Computed values

heavily gallium-doped SiGe (F-43m, 1.5×10²¹ dopant atoms/cm³ on 6.25% of the germanium sites), chemically ordered alloy, periodic neutral impurities, r2SCAN lattice of the undoped host by DFT (r2SCAN) (remark: not checked against measurements) => change from spin-orbit coupling in the Fermi level's depth in the band (undoped host with as many holes in rigid bands) 0.056 eV
hexagonal WSe2 (2H, P63/mmc) with 12.5% Nb occupancy of the W site (2.0×10²¹ Nb atoms/cm³), layered bulk, ordered array of neutral dopants, undoped r2SCAN+rVV10 cell by r2SCAN on r2SCAN+rVV10 geometries (remark: not checked against measurements) => change from spin-orbit coupling in the Fermi level's depth in the band (undoped host with as many holes in rigid bands) -0.028 eV